Simulation summary

formula  space group  expt.  method  result
NiPdTeO$_{6}$  P4$_{2}$nm  -  r²SCAN+U  calculated density 6.69 g/cm³; formation energy with respect to competing phases -15 meV per atom
ScCu3Al2  P-3m1  -  r2SCAN  calculated density 5.56 g/cm³; formation energy with respect to competing phases 80 meV per atom; atomisation energy per atom 4.14 eV per atom; N(E$_{F}$) 0.38 per eV per atom
BaRh  P63/mmc  -  rev-vdW-DF2  calculated density 5.86 g/cm³; formation energy with respect to competing phases 19 meV per atom; N(E$_{F}$) 1.51 per eV per atom
Ag$_{2}$HgSiTeSe$_{3}$  Cm  -  r²SCAN+rVV10  calculated density 6.36 g/cm³; formation energy with respect to competing phases 51 meV per atom; atomisation energy per atom 3.05 eV per atom
ScV$_{2}$O$_{6}$  Cm  -  r²SCAN+U  calculated density 3.99 g/cm³; formation energy with respect to competing phases 54 meV per atom
SnMoO$_{4}$  I4$_{1}$md  -  r2SCAN  calculated density 6.54 g/cm³; formation energy with respect to competing phases 70 meV per atom; atomisation energy per atom 5.27 eV per atom; N(E$_{F}$) 0.12 per eV per atom
Ba3BiN  P63/mmc  -  r²SCAN+rVV10  calculated density 6.30 g/cm³; formation energy with respect to competing phases -150 meV per atom; atomisation energy per atom 3.89 eV per atom
Th2GeSi  Pmc21  -  r2SCAN  calculated density 9.32 g/cm³; formation energy with respect to competing phases 64 meV per atom; atomisation energy per atom 5.85 eV per atom; N(E$_{F}$) 0.46 per eV per atom
orthopyroxene LiInGe$_{2}$O$_{6}$  -  -  r²SCAN+rVV10  calculated density 5.05 g/cm³; formation energy with respect to competing phases 34 meV per atom; atomisation energy per atom 4.89 eV per atom
HoPt$_{4}$B  P6/mmm  -  r2SCAN  calculated density 16.52 g/cm³; formation energy with respect to competing phases 46 meV per atom; N(E$_{F}$) 0.31 per eV per atom
Cu9S5  R-3m  Cu9S5 (digenite): density = 5.6 g/cm³  r2SCAN  calculated density 5.90 g/cm³; formation energy with respect to competing phases 70 meV per atom; atomisation energy per atom 3.73 eV per atom; N(E$_{F}$) 0.33 per eV per atom
CaTm$_{2}$Te$_{4}$  P2/m  CaTm2Te4 (rhombohedral): density = 6.27 g/cm³  r2SCAN  calculated density 6.21 g/cm³; formation energy with respect to competing phases 9 meV per atom